Simulation summary

Y2InGa3N6 (space group P31m, trigonal), (0001) in-plane biaxial strain of -3%, no out-of-plane cell relaxation; GGA-PBEsol; mean nearest-neighbour distance: 1.974 Å; minimum distance from Ga to its nearest neighbors: 1.892 Å; largest Ga–ligand distance in the first coordination shell: 2.010 Å
RbGaOSe (space group Pmm2, orthorhombic), using the KGaOSe cell parameters; GGA-PBEsol; mean nearest-neighbour distance: 2.210 Å; Rb-site bond length averaged over the 2 nearest neighbours: 2.611 Å
ZrSnP2Cl2, two-dimensional crystal; r²SCAN; mean nearest-neighbour distance: 2.453 Å; vertical distance between the top and bottom atoms: 3.215 Å; unit-cell parameter a: 3.820 Å; b-axis length: 6.688 Å; Sn-site bond length averaged over the 6 nearest neighbours: 3.011 Å
MoWN2 (space group P-6, hexagonal), using the ZrWN2 cell parameters; r²SCAN; mean nearest-neighbour distance: 2.069 Å; first-shell ⟨d⟩ at the Mo site: 2.193 Å